Relaxed structures from a DFT study of these cases:
- Si on Ga's site with added H near the interface of Al2O3 on GaN(0001)
- Si on Ga's site near the interface of Al2O3 on GaN(0001)

They can include metastable forms and reference structures, such as a clean host or a free molecule. Learned potentials proposed many of the starting structures, and made any amorphous part.

A periodic cell (Al52Ga74H5N75O79Si, charge +4), relaxed in r2SCAN:
286
Lattice="11.4785 0 0 -0.4415 11.47 0 -0.3313 -0.3754 23.6772" pbc="T T T"
N 5.594 3.23 0.006
N 0.791 10.087 0.041
N 8.73 2.461 0.124
N 2.519 4 0.061
N 10.942 4.785 0.114
N 7.858 5.495 0.061
N 6.533 0.171 0.235
N 0.329 1.682 0.195
N 4.745 6.262 0.178
N 1.682 7.057 0.247
N 6.964 8.553 0.162
N 3.899 9.362 0.191
N 10.034 7.831 0.3
N 9.149 10.891 0.294
Ga 5.147 1.477 0.667
Ga 2.151 2.194 0.683
Ga 7.346 3.743 0.676
Ga 4.291 4.471 0.729
Ga 2.534 10.626 0.732
Ga 8.292 0.734 0.846
Ga 10.47 3.009 0.755
Ga 1.213 5.24 0.775
Ga 9.572 6.008 0.797
Ga 6.55 6.755 0.763
Ga 3.472 7.575 0.808
Ga 0.334 8.357 0.8
Ga 5.663 9.828 0.811
Ga 10.962 11.332 0.794
Ga 8.681 9.088 0.884
N 5.183 1.429 2.673
N 2.111 2.196 2.669
N 10.507 2.961 2.72
N 7.4 3.725 2.689
N 4.306 4.474 2.701
N 1.228 5.262 2.74
N 6.536 6.782 2.732
N 0.356 8.323 2.744
N 2.532 10.609 2.722
N 8.29 0.685 2.781
N 9.624 6.018 2.769
N 3.429 7.551 2.771
N 8.739 9.079 2.826
N 5.657 9.846 2.759
N 10.965 11.356 2.757
Ga 3.427 0.926 3.332
Ga 5.643 3.2 3.322
Ga 2.546 3.964 3.343
Ga 4.774 6.25 3.317
Ga 3.881 9.356 3.346
Ga 6.512 0.177 3.361
Ga 0.357 1.684 3.352
Ga 8.733 2.476 3.366
Ga 10.945 4.731 3.376
Ga 7.85 5.494 3.352
Ga 1.652 7.041 3.357
Ga 10.083 7.8 3.374
Ga 6.967 8.56 3.393
Ga 0.795 10.081 3.391
Ga 9.183 10.88 3.393
N 6.525 0.17 5.315
N 3.41 0.908 5.301
N 0.359 1.652 5.317
N 8.747 2.461 5.325
N 5.647 3.212 5.291
N 2.532 3.993 5.309
N 10.948 4.726 5.333
N 7.873 5.526 5.311
N 4.765 6.265 5.285
N 7.004 8.574 5.343
N 3.886 9.339 5.312
N 9.195 10.872 5.345
N 1.561 7.128 5.374
N 10.221 7.836 5.388
N 0.761 9.938 5.399
Ga 3.452 7.535 5.811
Ga 5.186 1.432 5.94
Ga 7.416 3.735 5.944
Ga 4.312 4.479 5.91
Ga 6.542 6.792 5.934
Ga 5.661 9.86 5.946
Ga 8.294 0.678 5.957
Ga 2.102 2.195 5.972
Ga 10.515 2.936 5.978
Ga 1.206 5.246 5.987
Ga 9.637 6.005 5.969
Si 0.35 8.302 5.978
Ga 8.773 9.096 5.977
Ga 2.561 10.604 5.97
Ga 10.948 11.358 6.002
H 2.685 8.405 7.555
N 3.323 7.647 7.84
N 0.363 8.293 7.774
N -0.058 -0.114 7.947
N 8.312 0.666 7.91
N 5.178 1.447 7.888
N 2.1 2.192 7.926
N 10.523 2.932 7.936
N 7.417 3.739 7.894
N 4.299 4.53 7.853
N 1.201 5.225 7.944
N 9.611 6.014 7.908
N 6.532 6.825 7.876
N 8.781 9.086 7.918
N 5.676 9.894 7.895
N 2.554 10.602 7.919
Ga 8.742 2.45 8.542
Ga 5.637 3.232 8.498
Ga 4.826 6.254 8.504
Ga 7 8.617 8.528
Ga 6.54 0.224 8.555
Ga 3.423 0.937 8.586
Ga 0.355 1.658 8.644
Ga 2.568 3.961 8.553
Ga 10.887 4.719 8.595
Ga 7.847 5.524 8.561
Ga 1.585 6.968 8.618
Ga 10.058 7.778 8.573
Ga 3.971 9.49 8.633
Ga 0.797 10.079 8.613
Ga 9.205 10.878 8.586
N 5.632 3.26 10.414
N 4.767 6.337 10.387
N 6.998 8.67 10.446
N 6.503 0.253 10.5
N 3.404 0.919 10.527
N 8.748 2.447 10.479
N 2.602 3.974 10.497
N 7.812 5.541 10.509
N 1.685 7.025 10.544
N 10.088 7.75 10.51
N 3.874 9.384 10.509
N 9.232 10.881 10.529
N 0.353 1.626 10.622
N 10.874 4.737 10.551
N 0.806 9.996 10.556
Ga 1.219 5.201 11.028
Ga 7.393 3.726 11.05
Ga 4.373 4.556 11.076
Ga 6.511 6.874 11.087
Ga 3.48 7.595 11.097
Ga 8.785 9.102 11.104
Ga 5.664 9.931 11.11
Ga 8.291 0.674 11.162
Ga 5.15 1.524 11.166
Ga 2.129 2.208 11.216
Ga 10.485 2.922 11.166
Ga 2.533 10.616 11.227
Ga 9.537 6.019 11.291
Ga 0.333 8.235 11.286
Ga -0.497 11.269 11.319
H 8.344 0.561 12.713
O 1.111 5.04 12.84
O 6.586 7.406 12.831
O 4.797 1.939 12.927
O 7.325 3.358 12.854
O 4.801 4.793 12.891
O 3.89 7.516 12.876
O 9.088 8.954 12.914
O 5.333 10.03 12.894
O 1.841 2.46 13.032
O 10.402 3.014 13.078
O 9.04 6.131 13.125
O -0.239 10.706 13.092
O 2.544 10.818 13.08
O 0.231 7.843 13.15
Al 5.612 3.309 13.743
Al 8.146 7.675 13.684
Al 0.517 3.604 13.806
Al 5.298 8.412 13.828
Al 8.729 2.924 13.893
Al 4.052 6.074 13.91
Al 0.858 6.388 13.96
Al 4.139 10.933 13.962
Al 10.573 9.195 14.101
Al 1.137 11.113 14.335
Al 2.851 2.387 14.515
O 8.668 1.317 14.693
O 2.458 6.191 14.747
O -0.266 5.231 14.833
O 6.968 8.642 14.848
Al 9.36 5.743 14.922
O 5.559 0.495 15
O 4.133 3.595 14.966
O 4.251 9.448 14.976
O 5.092 6.879 15.055
O 9.644 7.634 15.092
O 3.088 0.712 15.171
O 0.445 0.762 15.22
O 6.684 2.985 15.2
O 8.984 4.032 15.185
O 0.7 9.576 15.221
O 9.444 10.261 15.21
O 1.383 3.132 15.344
Al 10.164 0.517 15.374
Al 7.047 1.184 15.585
O 7.543 5.968 15.642
Al 7.961 9.662 15.941
Al 6.507 7.339 16.133
Al 7.458 4.246 16.273
Al 4.525 0.856 16.496
Al 2.461 6.527 16.486
Al 0.632 2.026 16.646
Al -0.115 5.145 16.644
O 7.271 11.125 16.558
Al 4.318 3.975 16.7
Al 4.089 9.191 16.67
O 10.31 1.553 16.797
O 0.749 6.652 16.788
O 2.636 8.232 16.852
Al 0.958 8.987 16.875
O 9.753 5.843 16.965
Al 9.597 7.624 17.032
O 7.958 8.294 17.083
O 6.158 1.471 17.198
O 3.799 2.374 17.245
O 5.899 4.547 17.324
O 3.188 5.211 17.407
O 5.336 8.074 17.355
O 10.734 8.917 17.434
O 0.101 3.647 17.517
O 3.992 10.782 17.471
O 8.483 3.85 17.77
Al 9.492 2.464 18.036
Al 7.126 0.376 18.078
O 1.524 1.426 18.134
O 1.534 9.831 18.458
Al 9.047 5.377 18.704
O 8.472 1.189 18.775
Al 3.237 2.303 18.916
O 9.672 7.216 19.014
Al 5.871 4.646 19.142
Al 5.064 7.688 19.063
Al 10.269 9.341 19.105
Al 1.531 -0.033 19.185
O 5.902 10.806 19.262
O -0.636 11.054 19.288
Al 0.3 3.486 19.378
O 2.137 3.678 19.407
Al 2.907 5.335 19.368
O 4.632 6.016 19.416
O 1.633 6.647 19.431
O 8.683 10.139 19.4
Al 4.091 10.662 19.367
O 10.542 2.222 19.472
O 10.673 4.96 19.502
O 3.74 8.821 19.453
O 3.383 0.606 19.608
O 4.804 3.27 19.64
Al 1.927 8.451 19.645
Al 9.858 0.521 19.689
O 7.5 5.21 19.701
Al -0.225 6.683 19.837
O 6.487 8.103 19.95
Al 7.105 9.698 19.875
O 0.087 8.522 20.091
O 1.57 -0.285 21.137
O 0.509 3.604 21.32
O 3.02 5.163 21.31
O 3.975 10.631 21.342
O 9.32 0.651 21.43
O 6.692 2.063 21.393
Al 5.204 2.949 21.475
O 2.022 8.637 21.478
O 3.415 2.291 21.575
O 8.927 3.858 21.587
O 5.782 4.758 21.564
Al 7.574 5.133 21.615
O 10.777 6.334 21.583
Al 3.157 0.46 21.652
O 8.002 6.913 21.741
Al 0.461 9.589 21.747
O 7.225 9.765 21.654
Al 2.22 3.644 21.813
O 4.825 7.642 21.766
O 10.017 9.269 21.776
Al 8.33 2.137 21.897
Al 10.584 4.525 21.874
Al 6.62 8.073 21.875
Al 4.465 5.9 21.973
Al 3.652 9.003 21.988
Al 9.608 7.534 22.139
Al 8.753 10.485 22.135
H -0.028 1.282 22.849
H 6.228 -0.224 22.889
H 1.355 6.71 22.902
N 3.085 0.507 23.659

A periodic cell (Al52Ga74H5N75O79Si, charge +2), relaxed in r2SCAN:
286
Lattice="11.4785 0 0 -0.4415 11.47 0 -0.3313 -0.3754 23.6772" pbc="T T T"
N 0.794 10.095 0.037
N 8.739 2.464 0.112
N 2.523 4.012 0.08
N 10.951 4.792 0.131
N 7.861 5.502 0.051
N 6.539 0.179 0.231
N 0.336 1.69 0.198
N 4.745 6.271 0.181
N 6.966 8.558 0.159
N 3.902 9.37 0.199
N 1.685 7.065 0.254
N 10.041 7.835 0.294
N 9.156 10.893 0.293
Ga 5.158 1.49 0.663
Ga 2.159 2.203 0.691
Ga 7.352 3.742 0.665
Ga 4.311 4.469 0.741
Ga 2.54 10.636 0.732
Ga 8.299 0.739 0.841
Ga 10.473 3.013 0.76
Ga 1.223 5.246 0.792
Ga 9.573 6.009 0.799
Ga 6.556 6.754 0.764
Ga 3.48 7.578 0.814
Ga 0.339 8.363 0.799
Ga 5.674 9.835 0.81
Ga 10.968 11.34 0.793
Ga 8.686 9.088 0.882
N 5.182 1.445 2.668
N 2.11 2.215 2.675
N 10.505 2.974 2.721
N 7.398 3.736 2.68
N 4.305 4.494 2.716
N 6.53 6.792 2.735
N 0.351 8.338 2.744
N 2.528 10.63 2.72
N 8.29 0.697 2.775
N 1.226 5.278 2.755
N 9.617 6.029 2.771
N 3.426 7.571 2.777
N 8.735 9.09 2.822
N 5.658 9.862 2.758
N 10.961 11.372 2.754
Ga 3.428 0.949 3.329
Ga 0.356 1.702 3.348
Ga 5.642 3.219 3.32
Ga 7.841 5.503 3.349
Ga 4.766 6.271 3.331
Ga 3.878 9.381 3.33
Ga 6.511 0.195 3.353
Ga 8.727 2.49 3.359
Ga 2.549 3.986 3.351
Ga 10.939 4.747 3.374
Ga 1.649 7.061 3.358
Ga 10.076 7.812 3.369
Ga 6.962 8.57 3.389
Ga 0.79 10.099 3.382
Ga 9.177 10.893 3.385
N 6.52 0.187 5.311
N 3.4 0.931 5.302
N 0.355 1.669 5.316
N 8.742 2.474 5.322
N 5.642 3.231 5.293
N 2.53 4.017 5.325
N 10.942 4.743 5.336
N 7.863 5.538 5.313
N 4.739 6.308 5.304
N 6.996 8.585 5.342
N 3.88 9.393 5.3
N 9.187 10.884 5.339
N 1.552 7.158 5.38
N 10.213 7.85 5.386
N 0.748 9.956 5.392
Ga 3.429 7.628 5.815
Ga 5.181 1.446 5.936
Ga 7.414 3.743 5.946
Ga 4.32 4.502 5.916
Ga 6.532 6.801 5.938
Ga 5.662 9.877 5.935
Ga 11.377 -0.094 5.993
Ga 8.288 0.69 5.953
Ga 2.098 2.215 5.971
Ga 10.509 2.948 5.974
Ga 1.197 5.267 5.986
Ga 9.628 6.018 5.965
Si 0.34 8.324 5.972
Ga 8.764 9.109 5.971
Ga 2.542 10.627 5.959
H 3.184 6.447 7.551
N 3.377 7.423 7.831
N 0.326 8.325 7.769
N -0.073 -0.096 7.939
N 8.29 0.66 7.905
N 5.17 1.437 7.883
N 2.097 2.202 7.932
N 10.519 2.942 7.934
N 7.417 3.735 7.897
N 4.32 4.521 7.87
N 9.623 6.018 7.907
N 6.581 6.814 7.885
N 8.765 9.096 7.913
N 5.627 9.854 7.886
N 2.529 10.599 7.904
N 1.217 5.272 7.957
Ga 8.737 2.442 8.545
Ga 5.641 3.214 8.503
Ga 6.99 8.615 8.526
Ga 6.515 0.202 8.553
Ga 3.421 0.936 8.581
Ga 0.348 1.67 8.636
Ga 2.576 3.972 8.559
Ga 10.899 4.727 8.588
Ga 7.871 5.509 8.565
Ga 4.912 6.235 8.564
Ga 1.541 7.069 8.626
Ga 10.033 7.787 8.57
Ga 3.892 9.439 8.563
Ga 0.776 10.095 8.597
Ga 9.192 10.886 8.584
N 5.632 3.244 10.423
N 4.793 6.31 10.438
N 6.99 8.659 10.447
N 6.483 0.236 10.489
N 3.397 0.91 10.525
N 8.741 2.441 10.477
N 2.602 3.972 10.506
N 7.82 5.528 10.518
N 10.08 7.753 10.511
N 3.851 9.348 10.455
N 0.794 9.998 10.543
N 9.217 10.882 10.519
N 0.347 1.627 10.62
N 10.876 4.735 10.55
N 1.676 7.035 10.551
Ga 1.219 5.202 11.018
Ga 7.395 3.709 11.054
Ga 4.379 4.533 11.095
Ga 6.53 6.864 11.104
Ga 3.485 7.572 11.091
Ga 8.776 9.108 11.097
Ga 5.641 9.916 11.078
Ga 8.276 0.661 11.184
Ga 5.148 1.508 11.169
Ga 2.123 2.2 11.209
Ga 10.473 2.917 11.157
Ga 2.527 10.6 11.202
Ga 9.54 6.016 11.285
Ga 0.323 8.243 11.287
Ga -0.514 11.265 11.3
H 8.289 0.578 12.714
O 1.11 5.036 12.838
O 6.584 7.403 12.845
O 4.783 1.932 12.933
O 7.318 3.356 12.867
O 4.788 4.78 12.916
O 3.875 7.509 12.879
O 9.083 8.953 12.912
O 5.298 10.013 12.869
O 1.839 2.454 13.032
O 10.398 3.007 13.078
O 9.039 6.135 13.126
O -0.244 10.693 13.077
O 2.54 10.816 13.064
O 0.227 7.843 13.157
Al 8.144 7.678 13.684
Al 5.609 3.297 13.753
Al 0.514 3.594 13.801
Al 5.286 8.41 13.822
Al 8.726 2.907 13.895
Al 4.041 6.072 13.919
Al 0.85 6.379 13.956
Al 4.134 10.937 13.957
Al 10.566 9.196 14.09
Al 1.129 11.118 14.306
Al 2.854 2.384 14.512
O 8.669 1.329 14.741
O -0.275 5.225 14.829
O 2.445 6.192 14.757
Al 9.35 5.74 14.918
O 6.963 8.645 14.853
O 5.562 0.482 15.009
O 4.13 3.583 14.983
O 4.24 9.446 14.973
O 5.083 6.882 15.057
O 9.647 7.632 15.092
O 3.087 0.707 15.166
O 0.436 0.767 15.187
O 6.672 2.981 15.217
O 8.98 4.028 15.181
O 0.703 9.597 15.22
O 9.442 10.253 15.211
O 1.38 3.128 15.347
Al 10.156 0.509 15.378
Al 7.047 1.179 15.598
O 7.532 5.959 15.637
Al 7.96 9.656 15.949
Al 6.504 7.334 16.129
Al 7.462 4.236 16.282
Al 4.529 0.847 16.503
Al 2.439 6.509 16.503
Al 0.635 1.994 16.642
Al -0.142 5.102 16.642
O 7.271 11.113 16.573
Al 4.335 3.964 16.716
Al 4.078 9.178 16.666
O 10.333 1.484 16.831
O 0.744 6.57 16.844
O 2.609 8.227 16.845
Al 0.97 9.058 16.883
O 9.736 5.837 16.954
Al 9.613 7.62 17.03
O 7.966 8.28 17.08
O 6.16 1.459 17.21
O 3.81 2.364 17.261
O 5.914 4.536 17.348
O 3.213 5.211 17.408
O 5.332 8.069 17.351
O 10.753 8.917 17.431
O 0.041 3.593 17.508
O 3.988 10.77 17.468
O 8.502 3.835 17.769
Al 9.542 2.465 18.033
Al 7.145 0.381 18.091
O 1.525 1.405 18.12
O 1.548 9.848 18.465
Al 9.055 5.37 18.699
O 8.494 1.197 18.771
Al 3.276 2.316 18.947
O 9.689 7.226 19.002
Al 5.07 7.687 19.064
Al 10.271 9.326 19.111
Al 1.536 -0.023 19.198
Al 5.883 4.643 19.176
O 5.908 10.807 19.264
O -0.629 11.039 19.302
Al 0.309 3.486 19.385
O 2.136 3.681 19.37
Al 2.923 5.328 19.376
O 4.643 6.018 19.416
O 1.661 6.648 19.444
O 3.745 8.822 19.437
O 8.683 10.133 19.373
Al 4.096 10.662 19.369
O 10.564 2.214 19.494
O 10.699 4.97 19.455
O 3.393 0.607 19.608
Al 1.939 8.452 19.649
Al 9.867 0.517 19.689
O 4.801 3.277 19.658
O 7.522 5.211 19.703
Al -0.205 6.678 19.824
O 6.493 8.104 19.946
Al 7.112 9.697 19.875
O 0.105 8.515 20.082
O 1.578 -0.279 21.138
O 6.725 2.088 21.349
O 0.528 3.629 21.319
O 3.035 5.153 21.309
O 3.977 10.628 21.339
O 9.329 0.64 21.424
Al 5.232 2.945 21.533
O 5.796 4.774 21.547
O 2.032 8.647 21.477
O 3.407 2.293 21.565
O 8.955 3.864 21.586
Al 7.593 5.133 21.636
O 10.781 6.327 21.567
O 7.239 9.764 21.648
Al 3.162 0.465 21.668
O 8.014 6.92 21.732
O 4.827 7.646 21.76
O 10.025 9.267 21.757
Al 0.47 9.595 21.755
Al 8.343 2.139 21.895
Al 2.231 3.649 21.854
Al 10.601 4.526 21.914
Al 6.627 8.073 21.885
Al 4.473 5.901 21.987
Al 3.659 9.007 22.008
Al 9.62 7.531 22.139
Al 8.764 10.484 22.143
H 6.242 -0.222 22.886
H -0.018 1.289 22.853
H 1.362 6.71 22.91
N 3.089 0.517 23.658
N 5.26 2.869 23.66

A periodic cell (Al52Ga74H5N75O79Si, charge +2), relaxed in r2SCAN:
286
Lattice="11.4785 0 0 -0.4415 11.47 0 -0.3313 -0.3754 23.6772" pbc="T T T"
N 0.795 10.092 0.041
N 8.738 2.462 0.113
N 2.522 4.013 0.077
N 10.951 4.791 0.132
N 7.86 5.502 0.052
N 6.539 0.175 0.23
N 0.333 1.689 0.194
N 4.746 6.268 0.179
N 1.685 7.063 0.25
N 6.966 8.555 0.16
N 3.902 9.367 0.199
N 10.041 7.833 0.296
N 9.155 10.891 0.293
Ga 5.161 1.489 0.656
Ga 2.156 2.203 0.683
Ga 7.352 3.742 0.666
Ga 4.31 4.468 0.742
Ga 2.542 10.631 0.735
Ga 8.299 0.737 0.841
Ga 10.472 3.013 0.759
Ga 1.223 5.247 0.793
Ga 9.573 6.008 0.8
Ga 6.554 6.751 0.768
Ga 3.479 7.573 0.813
Ga 0.341 8.357 0.801
Ga 5.673 9.831 0.813
Ga 10.966 11.339 0.789
Ga 8.685 9.085 0.883
N 5.188 1.447 2.661
N 2.106 2.216 2.668
N 10.504 2.974 2.721
N 7.398 3.736 2.68
N 4.304 4.494 2.717
N 6.526 6.791 2.738
N 0.354 8.331 2.746
N 2.533 10.624 2.731
N 8.289 0.696 2.776
N 1.226 5.282 2.757
N 9.616 6.028 2.772
N 3.425 7.564 2.77
N 8.736 9.087 2.824
N 5.658 9.857 2.76
N 10.958 11.372 2.751
Ga 3.432 0.957 3.302
Ga 0.354 1.701 3.344
Ga 5.642 3.222 3.319
Ga 2.547 3.988 3.347
Ga 4.76 6.273 3.346
Ga 3.884 9.357 3.342
Ga 6.51 0.191 3.351
Ga 8.726 2.49 3.359
Ga 10.941 4.748 3.375
Ga 7.839 5.504 3.351
Ga 1.659 7.062 3.376
Ga 10.078 7.809 3.37
Ga 6.962 8.566 3.394
Ga 0.783 10.095 3.368
Ga 9.174 10.891 3.384
N 6.518 0.184 5.31
N 3.408 0.956 5.282
N 0.352 1.667 5.314
N 8.742 2.474 5.322
N 5.641 3.231 5.292
N 2.525 4.013 5.319
N 10.943 4.744 5.336
N 7.862 5.539 5.313
N 4.735 6.303 5.312
N 6.996 8.583 5.346
N 3.88 9.363 5.309
N 9.184 10.883 5.34
N 1.557 7.157 5.395
N 10.215 7.851 5.389
N 0.748 9.961 5.384
Ga 2.557 10.652 5.835
Ga 5.191 1.451 5.927
Ga 7.412 3.745 5.944
Ga 4.311 4.503 5.919
Ga 6.526 6.798 5.948
Ga 3.434 7.586 5.946
Ga 5.659 9.873 5.943
Ga 11.373 -0.095 5.987
Ga 8.285 0.691 5.952
Ga 2.091 2.22 5.959
Ga 10.507 2.952 5.973
Ga 1.202 5.27 5.99
Ga 9.627 6.016 5.965
Si 0.342 8.322 5.974
Ga 8.763 9.105 5.974
H 2.284 9.512 7.593
N 0.354 8.324 7.776
N -0.103 -0.084 7.938
N 8.287 0.675 7.905
N 5.161 1.422 7.88
N 2.091 2.173 7.924
N 10.521 2.951 7.933
N 7.41 3.733 7.894
N 4.308 4.5 7.862
N 9.607 6.014 7.906
N 6.538 6.81 7.891
N 3.43 7.589 7.898
N 8.781 9.089 7.916
N 5.674 9.882 7.893
N 2.495 10.488 7.853
N 1.215 5.26 7.951
Ga 8.737 2.454 8.544
Ga 5.636 3.23 8.501
Ga 2.57 3.976 8.543
Ga 4.774 6.28 8.49
Ga 7.004 8.599 8.522
Ga 6.524 0.204 8.564
Ga 3.441 1 8.609
Ga 0.332 1.676 8.642
Ga 10.899 4.741 8.588
Ga 7.836 5.519 8.561
Ga 1.684 7.042 8.568
Ga 10.052 7.769 8.568
Ga 4.011 9.311 8.614
Ga 9.162 10.887 8.588
Ga 0.647 10.096 8.667
N 5.627 3.24 10.42
N 4.777 6.313 10.406
N 6.992 8.661 10.446
N 6.488 0.244 10.5
N 3.392 0.898 10.517
N 8.742 2.447 10.475
N 2.598 3.964 10.493
N 10.874 4.74 10.549
N 7.812 5.529 10.515
N 1.69 7.032 10.53
N 10.081 7.75 10.508
N 3.869 9.368 10.499
N 9.215 10.882 10.523
N 0.341 1.625 10.623
N 0.783 10.001 10.572
Ga 1.222 5.209 11.005
Ga 7.391 3.712 11.051
Ga 4.377 4.546 11.074
Ga 6.508 6.862 11.083
Ga 3.487 7.571 11.098
Ga 8.777 9.102 11.096
Ga 5.657 9.925 11.102
Ga 8.281 0.671 11.19
Ga 5.153 1.51 11.175
Ga 2.115 2.205 11.207
Ga 10.471 2.926 11.157
Ga 2.533 10.59 11.212
Ga 9.533 6.015 11.28
Ga 0.33 8.216 11.275
Ga -0.527 11.273 11.328
H 8.31 0.59 12.719
O 1.111 5.031 12.829
O 6.578 7.4 12.833
O 4.77 1.931 12.933
O 7.314 3.348 12.862
O 4.785 4.776 12.905
O 3.878 7.511 12.887
O 9.084 8.949 12.911
O 5.321 10.021 12.893
O 1.837 2.446 13.028
O 10.398 3.005 13.078
O 9.037 6.132 13.124
O -0.248 10.698 13.094
O 2.541 10.817 13.068
O 0.232 7.837 13.15
Al 5.605 3.297 13.748
Al 8.137 7.673 13.673
Al 0.515 3.594 13.798
Al 5.289 8.406 13.824
Al 8.723 2.904 13.895
Al 4.046 6.067 13.915
Al 0.855 6.375 13.949
Al 4.136 10.932 13.965
Al 10.565 9.188 14.094
Al 1.131 11.113 14.319
Al 2.858 2.378 14.506
O 8.669 1.328 14.744
O -0.27 5.223 14.827
O 2.449 6.184 14.752
O 6.965 8.636 14.85
Al 9.353 5.74 14.915
O 5.559 0.487 15.012
O 4.13 3.581 14.98
O 4.242 9.442 14.978
O 5.086 6.873 15.059
O 9.652 7.631 15.091
O 3.086 0.704 15.169
O 0.44 0.761 15.202
O 6.671 2.98 15.213
O 8.979 4.028 15.177
O 0.704 9.585 15.221
O 9.441 10.252 15.213
O 1.383 3.123 15.34
Al 10.159 0.508 15.383
Al 7.046 1.18 15.598
O 7.536 5.958 15.639
Al 7.959 9.653 15.945
Al 6.506 7.33 16.131
Al 7.461 4.235 16.279
Al 4.529 0.848 16.506
Al 2.447 6.51 16.495
Al 0.639 2.001 16.644
Al -0.133 5.113 16.641
O 7.266 11.107 16.57
Al 4.333 3.964 16.713
Al 4.083 9.179 16.671
O 10.333 1.499 16.827
O 0.747 6.592 16.826
O 2.619 8.223 16.848
Al 0.969 9.032 16.881
O 9.742 5.837 16.954
Al 9.611 7.619 17.028
O 7.965 8.279 17.079
O 6.163 1.46 17.211
O 3.809 2.364 17.262
O 5.913 4.534 17.346
O 3.208 5.208 17.405
O 5.337 8.069 17.353
O 10.75 8.916 17.432
O 0.065 3.606 17.506
O 3.992 10.771 17.471
O 8.501 3.836 17.766
Al 9.53 2.461 18.035
Al 7.142 0.374 18.09
O 1.526 1.407 18.125
O 1.546 9.84 18.462
Al 9.056 5.37 18.699
O 8.492 1.189 18.77
Al 3.276 2.314 18.949
O 9.687 7.223 19.003
Al 5.071 7.684 19.065
Al 10.272 9.325 19.11
Al 1.537 -0.028 19.194
Al 5.883 4.64 19.175
O 5.909 10.803 19.266
O -0.629 11.039 19.299
Al 0.31 3.486 19.382
O 2.139 3.68 19.377
Al 2.922 5.328 19.375
O 4.642 6.016 19.412
O 1.656 6.646 19.44
O 3.746 8.819 19.438
O 8.685 10.131 19.378
Al 4.097 10.659 19.373
O 10.56 2.216 19.488
O 10.698 4.969 19.457
O 3.393 0.604 19.608
Al 1.939 8.449 19.649
Al 9.868 0.515 19.689
O 4.802 3.273 19.658
O 7.522 5.209 19.702
Al -0.209 6.677 19.827
O 6.494 8.1 19.948
Al 7.113 9.693 19.876
O 0.103 8.513 20.084
O 1.578 -0.283 21.138
O 6.725 2.084 21.349
O 0.526 3.626 21.318
O 3.035 5.154 21.308
O 3.977 10.626 21.34
O 9.33 0.64 21.424
Al 5.232 2.943 21.532
O 5.797 4.772 21.545
O 2.032 8.643 21.477
O 3.407 2.29 21.565
O 8.954 3.862 21.587
Al 7.592 5.132 21.636
O 10.781 6.325 21.569
O 7.239 9.762 21.649
Al 3.161 0.462 21.667
O 8.014 6.919 21.733
Al 2.231 3.649 21.849
O 4.828 7.644 21.759
O 10.026 9.266 21.76
Al 0.471 9.592 21.757
Al 8.342 2.137 21.896
Al 10.601 4.524 21.914
Al 6.628 8.071 21.887
Al 4.473 5.899 21.987
Al 3.659 9.004 22.008
Al 9.62 7.53 22.142
Al 8.764 10.483 22.143
H -0.024 1.289 22.849
H 6.244 -0.23 22.885
H 1.36 6.708 22.906
N 3.089 0.514 23.659
N 5.26 2.869 23.658
